Al-site Cd in monoclinic LaNiAl (P2$_{1}$/c, No. 14) (1 in every 8 substituted) was studied in DFT-LDA (remark: doubtful: it includes the strain energy of another functional's geometry), where its ΔE$_{sub}$ equals 0.75 eV.

Te-site Cl (site 3 of 4) in rhombohedral Cd$_{5}$ZnTe$_{6}$ (R3, No. 146) (1 in every 12 substituted) was studied in r2SCAN meta-GGA, where its ΔE$_{sub}$ equals 0.58 eV.

Mo-site vanadium (site 2 of 2) in β-magnesium molybdate (1 in every 4 substituted) was studied in DFT (PBEsol), where its ΔE$_{sub}$ equals 1.00 eV.

Ru-site Os in trigonal SrRu$_{2}$O$_{6}$ (P-31m, No. 162) (1 in every 6 substituted) was studied in DFT (PBEsol) (remark: doubtful: the cells may be in different spin or electronic states, so their differences needn't come from the stated change), where its ΔE$_{sub}$ equals -0.52 eV.

Within HSE06 hybrid DFT, Ca-site Ir (site 1 of 2) in monoclinic calcium orthovanadate (Ca$_{3}$V$_{2}$O$_{8}$) (C2/m, No. 12) (1 in every 12 substituted) (remark: doubtful: the cell's symmetry or starting geometry may have kept it from a lower structure) is found to have a ΔE$_{sub}$ of 8.22 eV.

N substituting for S in HfSTe (P21/m) (1 in 8) was studied in vdW-DF3-opt1 (remark: doubtful: it includes the strain energy of another functional's geometry), where its ΔE$_{sub}$ equals 0.41 eV.

Within HSE06 hybrid DFT, Se-site Sb (site 2 of 7) in monoclinic GeGa$_{4}$Se$_{7}$ (Pc, No. 7) (1 in every 28 substituted) is found to have a ΔE$_{sub}$ of 2.05 eV.

Within PET-OMat-S (machine-learned potential), Ga substituting for Zn in Pd7ZnSb2As2 (C2/m) (1 in 4) is found to have a ΔE$_{sub}$ of -0.57 eV.

Within HSE06 hybrid DFT, Ge-site Si in triclinic GeBiTe$_{3}$ (P-1, No. 2) (1 in every 6 substituted) (remark: doubtful: it includes the strain energy of another functional's geometry) is found to have a ΔE$_{sub}$ of 0.35 eV.

Si-site Sn in orthorhombic magnesium orthosilicate (Mg$_{2}$SiO$_{4}$) (Cmc2$_{1}$, No. 36) (1 in every 6 substituted) was studied in r²SCAN-L (remark: doubtful: it includes the strain energy of another functional's geometry), where its ΔE$_{sub}$ equals 3.32 eV.

Within SOGGA, As-site Ge (site 1 of 2) in tetragonal In$_{8}$N$_{3}$As$_{5}$ (I-4m2, No. 119) (1 in every 10 substituted) is found to have a ΔE$_{sub}$ of 0.83 eV.

Au-site Hg in tetragonal V$_{2}$MoAu (P4/mmm, No. 123) (1 in every 8 substituted) was studied in MACE-MPA-0 (machine-learned potential), where its ΔE$_{sub}$ equals 0.63 eV.